NiSi₂ [#225], freestanding 1.86 nm thick membrane with (111) surface orientation, made, 18 atomic layers, both faces Si-terminated and cut 0.78 Å above the next Ni layer by RPBE on rescaled r2SCAN geometries -> density of states at the Fermi level 0.372 states/(eV atom)
bare Cu(111), (cyclopentadienyl)tris(dimethylamido)hafnium adsorbed on a full inhibitor layer of benzotriazole (bound by benzotriazole → C6H4N3* + ½ H2; 4.7 per nm²), 1.48 nm² cell by r2SCAN+rVV10 -> shortest distance from the molecule's Hf to an inhibitor's H 3.23 Å, height of the precursor's Hf above the undisturbed layer's top heavy atom 4.0 Å, net Bader charge of the adsorbed molecule 0.01 e
aqueous conversion of [YF2(H2O)6]⁺ (dodecahedral, singlet) to [YF2(H2O)5]⁺ (pentagonal bipyramidal, singlet), balanced by liquid water by LC-ωPBE-D3(BJ)/SMD//B3LYP-D4 with no outer waters (remark: not checked against measurements) -> standard Gibbs energy change at 25 °C -6.1 kJ/mol
amorphous In-Ga-Zn oxide (In:Ga:Zn = 5:1:6), Zn atom (bonded to 4 O; 1.90 Å from the defect) at an O vacancy holding one H (charge -1; as H on metal; the missing O was bonded to 1 In, 1 Ga and 2 Zn; nearest metals Zn at 1.9 Å, Ga at 1.9 Å, In at 2.2 Å, Zn at 2.3 Å and Zn at 3.4 Å) by HSE06 on r2SCAN geometries (remark: such values missed their lab check; a learned potential made the glass; it may ionize in a larger cell; metals trap two of the electrons, and in HSE06 such forms are almost never as stable as charge +1; the sign means little, as η is near 1) -> quadrupole coupling C_Q of ⁶⁷Zn 35.7 MHz
A15 IrMo₃ by RPBE (remark: the lattice has imaginary phonons at 295 K in one or more functionals) -> lattice constant a 5.0112 Å [experiment: a = 4.973 Å (Cr3Si type (A15))]
ferroelectric LiTaO3 [R3c], Mg on Ta's site, with the pure elements as reservoirs by r2SCAN with HSE06 band edges (remark: not checked against measurements) -> formation energy with Fermi level in mid gap 4.90 eV, most stable charge with Fermi level in mid gap -3 e
H₂SO₄ attack on an In(OH)₂(H₂O)-AsH₂ cluster representing InAs with In–As bond rupture in aqueous medium, 3 further explicit waters, etchant at 1 mol/L, its parts already together, a path on which the metal first binds the new group by PBE0-D3(BJ)/SMD//B3LYP-D4 (remark: this method missed its lab check; the metal has fewer neighbors than in many solids, so may react far more easily than its film; the metal may hold too few waters; ωB97M-V's barriers on metals are below measured ones) -> Gibbs energy barrier at 25 °C (largest rise from the reactants or any minimum reached first) 96.0 kJ/mol, log10 of the Eyring rate per bond in s⁻¹ (25 °C, 1 mol/L of preassociated etchant) -4.0
amorphous In-Ga mixed oxide with a molar In-to-Ga ratio of 1:1, defect-free by HSE06 on r2SCAN geometries (remark: such values missed their lab check; a learned potential made the glass) -> mean size of the quadrupole coupling C_Q of ⁷¹Ga (highest of 4 quenched samples) 18.2 MHz, scatter (1σ) of the mean size of the quadrupole coupling C_Q of ⁷¹Ga (over 4 quenched samples) 1.0 MHz
SiC [#216], coherent twin interface on the (111) plane, a rotation twin, under 3% compressive strain along the plane's normal, counting the work against that constant stress by HSE06 on r2SCAN geometries (remark: not checked against measurements) -> fault energy 3.6 mJ/m²
zinc-blende GaSb [F-43m], Sn on Ga's site by DD-RSH-CAM -> distance from the Sn atom to its nearest neighbour, Sb (charge +1) 2.77 Å, displacement of the Sn atom from the lattice site (charge +1) 0.04 Å
a-Al₂O₃ (7.2 F/nm²), O atom (bonded to C, and to Al of the surface) of intact adsorbed CoCp(CO)2, coverage 0.90 per nm² by PBEsol ΔSCF on r2SCAN+rVV10 geometries (remark: not checked against measurements; one small patch, and a learned potential made the glass; the surface is metastable, as it has a lower form; a bond of the surface opens) -> core-level O 1s binding-energy shift (relative to O bonded to C in gaseous CoCp(CO)2) 1.03 eV
TiO₂ in its rutile form, (111) film at -2% biaxial strain, space group Cm, the ideal rutile cell's axes a ≤ b by PBEsol (remark: not checked against measurements; functionals disagree on whether it's polar; the cell is polar, so this may be a frozen ferroelectric's response; its symmetry isn't settled; undoped rutile TiO2 comes out much too soft) -> ionic polarization from formal charges 6.2 μC/cm²
amorphous In-Zn mixed oxide with a molar In-to-Zn ratio of 2:1, O atom (bonded to 4 Zn at 1.90 to 2.11 Å), defect-free, quenched sample 1 by r2SCAN with semicore states (remark: such values missed their lab check; a learned potential made the glass) -> quadrupole coupling C_Q of ¹⁷O 2.87 MHz
a-InGaZnO (In:Ga:Zn = 2:3:1), O atom (neighbours Ga at 1.88 Å (which has 5 O), Ga at 1.89 Å (4 O), Zn at 2.10 Å (4 O), Zn at 2.12 Å (6 O)), defect-free, quenched sample 1 by r²SCAN (remark: not checked against measurements; a learned potential made the glass) -> initial-state O 1s binding-energy shift (relative to its element's mean in the defect-free film) -0.12 eV
alpha-GeSe [Pnma], interstitial Mg by r2SCAN+rVV10 (remark: the guest may have taken a host atom's site; this charge state isn't settled) -> distance from the Mg atom to its nearest neighbour, Se (charge 0) 2.46 Å
bixbyite In₂O₃ [#206], W on the In site, C2-symmetric In site, charge +3, no free-carrier scattering, 1e20 defects/cm³, 300 K, relaxation-time approximation by HSE06 (partly with r2SCAN force constants) + T-matrix and Boltzmann transport (remark: the same calculation in r2SCAN missed its lab check on dopants that give free carriers; the defect's scattering is probably a little low) -> phonon frequency (below which 50% of the heat is carried) 1.2 THz, phonon mean free path (below which 50% of the heat is carried) 170 nm
adsorbed cyclic CH₂CH₂CH₂CHCH on the Ti₅Si₃(0001) surface exposing both Si and Ti by detailed balance with unit sticking on rev-vdW-DF2 (remark: this method missed its lab check on binding energies; the program warned about an electronic state) -> log10 of the desorption rate constant in s⁻¹ (200 °C) -3.1, log10 of the desorption rate constant in s⁻¹ (300 °C) 0.5, log10 of the desorption rate constant in s⁻¹ (400 °C) 3.1
baddeleyite-type HfO₂, interstitial N atom complexed with an interstitial N atom, charge +2, on the O site with 3 Hf at 2.04 to 2.14 Å by r²SCAN -> Bader charge of O (one atom 2.8 Å from the defect's centre) -1.36 e, Bader charge of O (mean over 2 atoms 2.9 Å from the defect's centre, the lower in value of 2 sorts there) -1.35 e, Bader charge of O (one atom 2.9 Å from the defect's centre, the higher in value of 2 sorts there) -1.27 e, Bader charge of Hf (one atom 3.2 Å from the defect's centre) 2.65 e, Bader charge of O (one atom 3.2 Å from the defect's centre) -1.28 e, Bader charge of O (one atom 3.6 Å from the defect's centre) -1.35 e
the gas-phase reaction GeH3(NEt2) → GeH2 + HNEt2 by ωB97M-V//PBE0-D3(BJ) (remark: not checked against measurements) -> activation enthalpy at 298 K (one step) 214.8 kJ/mol, Gibbs energy of activation at 298 K and 1 bar (one step) 215 kJ/mol, Gibbs energy of activation at 500 K and 1 bar (one step) 215 kJ/mol, Gibbs energy of activation at 700 K and 1 bar (one step) 215 kJ/mol
reaction in water of the H₂F₃⁻ anion with the silicon nitride model compound Si(NH₂)₂(OH)-NHSiH₃ to break the Si–N bond, 3 further explicit waters, etchant at 1 mol/L, associative path by ωB97M-V/SMD//B3LYP-D4 (remark: this method missed its lab check) -> Gibbs energy of the reactant complex relative to the separated reactants (25 °C) -2.7 kJ/mol, Gibbs energy of the first transition state relative to the separated reactants (Si-F forms, 25 °C) 11.1 kJ/mol, Gibbs energy of the first intermediate relative to the separated reactants (adduct, 25 °C) -48.6 kJ/mol, Gibbs energy of the second transition state relative to the separated reactants (2 H transfers, 25 °C) -25.3 kJ/mol, Gibbs energy of the second intermediate relative to the separated reactants (adduct, 25 °C) -50.9 kJ/mol, Gibbs energy of the third transition state relative to the separated reactants (Si-F forms, 25 °C) -12.9 kJ/mol
Si(100)-(2×1), with one NH2 and one H on each dimer, and every NH2 on the same side of the row, recoil ejection of Si(NH2) from the surface, kick along the outward normal to the group Si(NH2) as a whole, which has 3 Si-Si bonds to the surface and whose Si lies 2.25 Å below the highest atom, 1.18 nm² cell at 0 K by r²SCAN (remark: Bader's method divides the host's own bonds unreliably) -> Bader charge of the kicked Si (before the kick) 0.86 e, mean Bader charge of the Si bonded to it (before the kick) 0.17 e
EtOH adsorbed on bare Pt(111), coverage 0.94 per nm², intact by rev-vdW-DF2 (remark: the same calculation in r2SCAN+rVV10 missed its lab check) -> adsorption energy (negative if bound) -0.66 eV
cleavage of the Si–O bond in Si(CH₃)₃-OH, a molecular model of low-k organosilicate glass, by the F⁻ ion in water, 3 further explicit waters, etchant at 1 mol/L, associative path by DLPNO-CCSD(T)/CBS//B3LYP-D4 plus ωB97M-V/SMD solvation (remark: this method missed its lab check) -> Gibbs energy of the reactant complex relative to the separated reactants (25 °C) 29.1 kJ/mol, Gibbs energy of the first transition state relative to the separated reactants (Si-F forms, 25 °C) 89.5 kJ/mol, Gibbs energy of the intermediate relative to the separated reactants (adduct, 25 °C) 70.4 kJ/mol, Gibbs energy of the second transition state relative to the separated reactants (Si-O breaks, 25 °C) 101.3 kJ/mol, Gibbs energy of the product complex relative to the separated reactants (25 °C) 74.5 kJ/mol
FSG (SiOF) with 7 at.% F (modeled as Si₃₆F₈O₆₈), one Xe atom, at one cell's lowest site, centred 3.61 Å from the nearest atom of the undisturbed glass, closest contact Xe to F 3.64 Å by rev-vdW-DF2 on r2SCAN+rVV10 geometries (remark: not checked against measurements; the glass is a bond-switching model) -> solution energy (from the free gas, negative if bound) -0.36 eV
SnF₄ (001), reaction Sn* + 4 F* + CH3OH(g) → Sn vacancy + SnF3(OCH3)(g) + HF(g) at a top Sn atom (originally bonded to 6 F), 1.65 nm² cell by rev-vdW-DF2//r2SCAN+rVV10 (remark: r2SCAN+rVV10 missed its lab check on which materials etch) -> overall reaction energy per atom removed 3.46 eV
gas-phase dissociation SiEtCl3 → SiEtCl2 + Cl by r2SCAN-D4//ωB97X-D3(BJ) (remark: not checked against measurements) -> bond dissociation energy at 0 K 4.68 eV
(0001) surface of ruthenium with every fcc hollow occupied by one hydrogen atom, C atom (bonded to 2 H, N and C) of intact adsorbed BuNH2, coverage 0.99 per nm² by r2SCAN+rVV10 -> shortest bond length C-H 1.09 Å, longest bond length C-H 1.10 Å, bond length C-N 1.48 Å, bond length C-C 1.52 Å, height above the adsorbate-free surface's top heavy atom 3.5 Å
AlTi [#123], coherent twin interface on the (111) plane by PBEsol on r2SCAN geometries (remark: not checked against measurements) -> fault energy 70.8 mJ/m²
ordered Hf₀.₅Zr₀.₅O₂ [#7], La on the Hf site, polar orthorhombic phase, Hf and Zr in alternate (001) planes, charge +1, spin 1, about C1 symmetry, nucleus: La with 8 O at 2.29 to 3.04 Å, part of the defect, 4.7 Å from the atom with the most spin by PBEsol on HSE06 geometries (remark: a lower, rearranged state exists; the defect's images may have set the spin's place; the isotropic part lacks core polarization) -> isotropic ¹³⁹La hyperfine coupling a 42.1 MHz, axial ¹³⁹La hyperfine coupling b (A∥ = a + 2b) 23.0 MHz
wurtzite BeO, Ni on the Be site by DD-RSH-CAM (remark: this method missed its lab check on levels) -> emission width at 300 K (hole capture at charge -1) 0.84 eV
gas-phase reaction Hf(CH3)2Cp2 + Si(NH2)4 → Hf(NHSi(NH2)3)(CH3)Cp2 + CH4, second reactant: a molecular model of an amino group; surface modeled: silicon nitride by ωB97M-V//ωB97X-D3(BJ) (remark: not checked against measurements) -> activation enthalpy at 298 K (from separated reactants, singlet path) 62.7 kJ/mol
adlayer of MoCp on Mo/N-terminated β-Mo2N(001), 1.08 nm² cell by r2SCAN+rVV10//rev-vdW-DF2 (remark: not checked against measurements) -> mean formation energy per adsorbate (0.9 per nm², against Mo(s), CH4(g) and H2(g)) 5.66 eV, mean formation energy per adsorbate (2.8 per nm², against Mo(s), CH4(g) and H2(g)) 5.33 eV, mean formation energy per adsorbate (3.7 per nm², against Mo(s), CH4(g) and H2(g)) 5.56 eV, mean formation energy per adsorbate (4.6 per nm², against Mo(s), CH4(g) and H2(g)) 5.88 eV